Simulation summary

PBE run on ordered Cd₀.₆Zn₀.₄O [R3̄m], +2% [0001] uniaxial strain finished: average transverse strain = -0.630 %
LDA run on ordered Ga₀.₂₅Al₀.₇₅N [P1], Cm site ordering, fraction of unlike pairs = 42% (remark: doubtful: it includes the strain energy of another functional's geometry) finished: energy relative to the Pm ordering = 0.681 meV/atom
PBE run on ordered In₀.₂₅Sc₀.₅Al₀.₂₅N [P2/m] finished: average distance from the In site to its 6 nearest neighbors = 2.278 Å
PBE+D3(BJ) run on AsGaSe₂Te [R3m] finished: D(EF) = 0.074 states/eV per atom
PBE+D3(BJ) run on MoVSSe₃ [P3m1] finished: crystal density = 6.113 g/cm³, average nearest-neighbor distance = 2.459 Å, cell length a = 3.246 Å, c = 12.38 Å, average distance from the V site to its 6 nearest neighbors = 2.470 Å
rVV10 run on CdPbSe₂ (cadmium lead selenide) [P4mm] finished: atomic volume = 29 A^3/atom
PET-OMAD-S (machine-learned potential) run on NaZnSb [P4/nmm] (remark: without LO-TO splitting) finished: maximum zone-center phonon frequency (no LO-TO splitting) = 186 cm⁻¹
MACE-MPA-0 (machine-learned potential) run on antiperovskite MgCo3C [Pm-3m] finished: incompressibility = 167 GPa